DFT results

an m-HfO2 (-111) slab in vacuum (P21/c, 6 cation layers) (bare, doped with 1 Nb for Hf and 1 N for O per 44 Å² cell, dopants in the outermost cation layer) was studied in r²SCAN+rVV10 (remark: not checked against measurements), where its shortest niobium–nitrogen distance equals 1.88 angstrom and its mean bond-vector change far from the dopant atoms equals 0.00 angstrom.